At the HSE06-D3(BJ)//r2SCAN+rVV10 level, the reaction O-H* + O-Zr(NEt2)3* → (O)2Zr(NEt2)2* + HNEt2 (later ligand exchange; following O-H* + Zr(NEt2)4 → O-Zr(NEt2)3* + HNEt2; the grafted Zr is bonded to two O of the surface) on hydroxylated monoclinic ZrO2(-111), with 4.5 bridging OH per nm² (1.33 nm² cell) (remark: not checked against measurements; other bonds change too) shows an energy of reaction including desorption of the gaseous product of 1.29 eV and a desorption energy of the gas-phase product of 0.57 eV. At the r2SCAN+rVV10//rev-vdW-DF2 level, the surface step CH2OH* → CH2* + OH* on aluminum/copper-terminated θ-CuAl2(101) (remark: not checked against measurements) shows an energy of reaction with all species adsorbed separately of -1.31 eV. At the HSE06-D3(BJ)//r2SCAN+rVV10 level, the etch step *OH + *OH → *O + H2O(g) (H2O forming from OH and a neighbouring OH; once the site has reacted with 2 HF) on pristine (1-102) facet of α-Al2O3 (periodic slab with a lateral area of 1.22 nm²) (remark: not checked against measurements; the initial surface may have a lower form; the product is barely a minimum) shows a reaction energy to the adsorbed products, before desorption of 1.60 eV. At the optB88-vdW//rev-vdW-DF2 level, the reaction NH3* → NH2* + H* on Ru(0001) precovered with 1.9 Me-amd per nm² (1.59 nm² cell, Me-amd: N,N'-dimethylacetamidinate) (remark: not checked against measurements) shows an energy of reaction with all species adsorbed separately of -0.21 eV. According to RPBE//rev-vdW-DF2, CH2(a) → CH(a) + H(a) on the Rh(100) facet (remark: not checked against measurements) has an energy of reaction with all species adsorbed separately of -0.74 eV. According to PBE0-D3(BJ) on r2SCAN+rVV10 geometries, the reaction Al-O + H2S → Al-SH + H-O of one molecule with one Al-O bond in a-LaAlO3 (at one 1.73 Å bond of the attacked AlO4 unit, selected for low transition-state energy, the leaving O bound to 2 Al and 1 La at 114° and 138° from the bond) (remark: the same calculation in r2SCAN+rVV10 missed its lab check on reaction energies; a learned potential made the glass; other bonds change too; the search is unsure in glasses with a metal; the attacked bond doesn't fully break; includes a lasting rearrangement of the glass) has a reaction energy ΔE referenced to the isolated molecule and the bare glass, negative if favorable of -0.04 eV. At the rev-vdW-DF2 level, the reaction SiH3CH3* → SiH2CH3* + H* on Si/Ti-terminated C54-TiSi2(131) (axes a < b < c) (remark: not checked against measurements) shows an energy of reaction with all species adsorbed separately of -0.59 eV. At the RPBE//rev-vdW-DF2 level, decomposition of surface-bound Ti(C6H6) to Ti* and C6H6* on N/Ti-terminated TiN (100) (remark: this method puts whole depositions too far uphill) shows an energy of reaction with all species adsorbed separately of 1.91 eV. According to r2SCAN+rVV10//rev-vdW-DF2, CHC* → C2* + H* on Ru/Si-terminated CsCl-type RuSi(110) with 14.4 Si/nm² preadsorbed (simulation cell of 0.97 nm² in the surface plane) (remark: not checked against measurements; an adsorbed state may be short-lived; the surface itself rearranges) has an energy of reaction with all species adsorbed separately of 0.76 eV. According to rev-vdW-DF2//r2SCAN+rVV10, the etch step (*Si)GeCl3 + Cl2(g) → *SiCl + GeCl4(g) (Cl2 breaking the last Ge-Si back bond; once the site has reacted with 2 Cl2) on Si0.5Ge0.5(100)-(2×1):Cl (one Cl per dimer atom) (at the Ge that starts bonded to Cl at 2.18, Cl at 2.18, Cl at 2.19, Cl at 2.77 and Si at 2.53 Å, whose 2.53 Å bond breaks, 1.22 nm² cell) (remark: not checked against measurements; includes the strain of a crowded layer; may include the relief of strain in an etched pit; one random arrangement of the alloy) has an overall reaction energy (isolated reactants to isolated products) of -3.52 eV. According to rev-vdW-DF2, Zr(C2H4)I3* splitting into ZrI3* and C2H4* on the (110) facet of D0₂₃-ZrAl3, Al-terminated (remark: this method puts whole depositions too far uphill) has an energy of reaction with all species adsorbed separately of 0.36 eV. At the optB88-vdW//rev-vdW-DF2 level, the reaction Al(CH3CH(CH2)CH3)2(CH2CHCH2)* → Al(CH3CH(CH2)CH3)(CH2CHCH2)* + CH3CH(CH2)CH3* on Al-terminated NiAl(100) (remark: this method puts whole depositions too far uphill) shows an energy of reaction with all species adsorbed separately of -0.55 eV. At the optB88-vdW//rev-vdW-DF2 level, the reaction SiHCl3* → SiHCl2* + Cl* on Si-terminated NiSi2(111) precovered with 5.2 CH2CHCH2 per nm² (1.15 nm² cell) (remark: not checked against measurements; the surface itself rearranges; the layer has a lower arrangement that the search missed; the search may have missed a lower arrangement of the layer) shows an energy of reaction with all species adsorbed separately of 0.15 eV. At the r2SCAN+rVV10 level, the etch step *GaF + HF(g) → *GaF-F + H (on 1 P) (HF splitting its H-F bond; once the site has reacted with 1 HF) on clean GaP(110) (lateral cell area of 1.25 nm²) (remark: not checked against measurements; other bonds change too; the product isn't quite the equation's) shows a reaction energy referenced to the separated reactants of -1.01 eV. At the optB88-vdW//rev-vdW-DF2 level, the reaction CH2C* → CH2* + C* on Ir(100) (remark: not checked against measurements) shows an energy of reaction with all species adsorbed separately of -0.09 eV. At the ωB97M-V//r2SCAN+rVV10 level, the reaction O-H* + AlMe3 → O-AlMe2* + CH4 (first ligand exchange) on m-HfO2(-111) carrying 2.3 terminal OH/nm², 2.3 bridging OH/nm² and 2.3 H2O/nm² (1.31 nm² slab cell) (remark: not checked against measurements) shows a reaction energy ΔE, separated reactants → separated products of -3.06 eV, a reaction energy at the most stable site found, from separated reactants to separated products of -3.28 eV, a reaction energy ΔE, separated reactants → adsorbed products (before desorption) of -3.37 eV and a desorption energy of the gaseous product of 0.31 eV. According to rev-vdW-DF2//r2SCAN+rVV10, the reaction O-Si(OEt)3* + OH → O-Si(OEt)2(OCHMe)* + H2O (hydrogen abstraction by a radical; following O-H* + Si(OEt)4 → O-Si(OEt)3* + EtOH; the grafted Si is bonded to one O of the surface) on SiO2(101) (α-cristobalite, 4.9 single silanols/nm²) (periodic cell with a 1.63 nm² cross section) (remark: not checked against measurements) has an overall reaction energy ΔE (isolated reactants → isolated products) of -1.04 eV, a ΔE (separated reactants → adsorbed products, before desorption) of -1.72 eV and a desorption energy of the gas-phase product of 0.68 eV. At the RPBE//r2SCAN+rVV10 level, the reaction N-Ta(NtBu)(NEt2)2* + H → N-Ta(NtBu)(NEt2)(NEtCHMe)* + H2 (hydrogen abstraction by a radical; following N-H* + Ta(NtBu)(NEt2)3 → N-Ta(NtBu)(NEt2)2* + HNEt2; the grafted Ta is bonded to one N of the surface) on θ-TaN(0001) terminated by a full layer of NH at the sites of the next N layer (0.89 nm² slab cell) (remark: not checked against measurements; a structure isn't fully relaxed; its electronic state is in doubt) shows a reaction energy ΔE, separated reactants → separated products of -0.99 eV, a reaction energy at the most stable site found, from separated reactants to separated products of -1.81 eV and a reaction energy ΔE, separated reactants → adsorbed products (before desorption) of -0.92 eV. According to RPBE//rev-vdW-DF2, the elementary step Al(Me-amd)(ads) → Al(ads) + Me-amd(ads) on Al/Ru-terminated RuAl(110) (Me-amd: N,N'-dimethylacetamidinate) (remark: this method puts whole depositions too far uphill) has an energy of reaction with all species adsorbed separately of 0.96 eV. At the RPBE//rev-vdW-DF2 level, the dissociation of adsorbed CH3OH into adsorbed CH2OH and H on (CH3)3CN-precovered Mo(110) (2.9 (CH3)3CN per nm²) (simulation cell of 1.75 nm² in the surface plane) (remark: not checked against measurements) shows an energy of reaction with all species adsorbed separately of -0.38 eV. According to HSE06-D3(BJ)//r2SCAN+rVV10, the reaction CH3(g) + H* → CH4(g) (abstraction by a radical) at a surface N adatom on H-covered InN(0001)-2×2 with N adatoms (1.30 nm² cell) (remark: not checked against measurements) has a reaction energy ΔE, separated reactants → separated products of 0.11 eV, a reaction energy ΔE, separated reactants → adsorbed products (before desorption) of 0.00 eV and a desorption energy of the gaseous product of 0.12 eV. According to optB88-vdW//rev-vdW-DF2, the reaction Ni(tmeda)Cl* + Al(C2H5)3Cl* → Ni(tmeda)(C2H5)Cl* + Al(C2H5)2Cl* on Al-terminated Ni2Al3(10-11) (tmeda: tetramethylethylenediamine) (remark: this method puts whole depositions too far uphill; a bond is so stretched that an adsorbate may be little more than its pieces; a pose with a barely broken bond is lower) has an energy of reaction with all species adsorbed separately of 0.95 eV. At the optB88-vdW//rev-vdW-DF2 level, the dissociation step *SiF3CH3 → *CH3 + *SiF3 on the (110) facet of CoSi2 terminated by both Co and Si (remark: not checked against measurements) shows an energy of reaction with all species adsorbed separately of -0.24 eV. According to rev-vdW-DF2, the elementary step SiCl2OH* → SiCl2* + OH* over Mo/Si-terminated MoSi2(110) (tetragonal phase) (remark: not checked against measurements) has an energy of reaction with all species adsorbed separately of 0.41 eV. At the PBE0-D3(BJ) on r2SCAN+rVV10 geometries level, the reaction Si-N + HBr → Si-Br + H-N of one molecule with one Si-N bond in amorphous SiBCN with 8% H (modelled as Si28B24N54C8H10) (lowest found in a search over such bonds) (remark: the same calculation in r2SCAN+rVV10 missed its lab check on reaction energies; the glass is a bond-switching model; this glass's gap and easiest reactions may be those of defects) shows a reaction energy ΔE referenced to the isolated molecule and the bare glass, negative if favorable of -1.54 eV. At the ωB97M-V//r2SCAN+rVV10 level, the ligand transfer F* + SiCl3(CH3) → Cl* + SiFCl2(CH3), which hands Cl to a top In atom (originally bonded to 3 O and 3 F) on fluorinated bixbyite In2O3(111), with 3.4 F per nm² (1.78 nm² cell) (remark: not checked against measurements) shows an overall reaction energy, separated reactants to separated products of -0.93 eV, a reaction energy before product desorption, relative to the separated reactants of -1.60 eV and a product desorption energy of 0.67 eV. According to r2SCAN+rVV10//rev-vdW-DF2, the reaction H2O* + O* → 2 OH* on Si-terminated Mo3Si(110) precovered with 11.8 O per nm² (simulation cell of 1.35 nm² in the surface plane) (remark: not checked against measurements; the surface itself rearranges; an adsorbed state may be short-lived; the layer has a lower arrangement that the search missed) has an energy of reaction with all species adsorbed separately of -0.93 eV. At the rev-vdW-DF2 on r2SCAN+rVV10 geometries level, the reaction La-O + HBr → La-Br + H-O of one molecule with one La-O bond in a-La2O3 (mean of representative bonds, n = 3) (remark: the same calculation in r2SCAN+rVV10 missed its lab check on reaction energies; a learned potential made the glass; the search is unsure in glasses with a metal; at some sites the attacked bond doesn't fully break; at some sites it includes a lasting rearrangement of the glass) shows a reaction energy ΔE referenced to the isolated molecule and the bare glass, negative if favorable of -0.92 eV. According to r2SCAN on r2SCAN+rVV10 geometries, the reaction Si-O + NH3 → Si-NH2 + H-O of one molecule with one Si-O bond in a-Zn2SiO4 (mean of representative bonds, n = 3) (remark: the same calculation in r2SCAN+rVV10 missed its lab check on reaction energies; a learned potential made the glass; the search is unsure in glasses with a metal; at some sites the attacked bond doesn't fully break) has a reaction energy ΔE referenced to the isolated molecule and the bare glass, negative if favorable of 1.62 eV. At the RPBE//rev-vdW-DF2 level, the reaction CH4* → CH3* + H* on Al-terminated γ-TiAl(110) precovered with 4.4 Al(CH3) per nm² (1.37 nm² cell) (remark: not checked against measurements) shows an energy of reaction with all species adsorbed separately of 0.90 eV. According to optB88-vdW//rev-vdW-DF2, the reaction TiCpCl2* → TiCl2* + (Cp)* on Si/Ti-terminated Ti5Si3(0001) (remark: this method puts whole depositions too far uphill; the program warned about an electronic state; an adsorbate's ring lies on the surface, and has nearly left its metal) has an energy of reaction with all species adsorbed separately of 0.18 eV. According to rev-vdW-DF2, the reaction CHC* → CH* + C* on Al/Cu-terminated η2-CuAl(001) (axes b < c < a) (remark: not checked against measurements) has an energy of reaction with all species adsorbed separately of 0.18 eV.